DFT results

* zinc blende Si0.5Ge0.5, point defect B_{i}, an ordered alloy, charge 0, spin 1/2, about Cs symmetry, nucleus: Si with 4 Ge at 2.40 to 2.46 Å, 5.85 Å from the atom with the most spin: DD-PBE0 on HSE06 geometries (remark: this charge is never the stable one) local spin population from Voronoi analysis 0.038 electrons
* Si, Sn_{Si}-C_{i} pair, charge -1, spin 1/2, about Cs symmetry, nucleus: Si with 1 C at 1.76 Å and 2 Si at 2.29 Å, with the most spin: r²SCAN on HSE06 geometries (remark: probably depends on the cell's size) local spin population from Voronoi analysis 0.317 electrons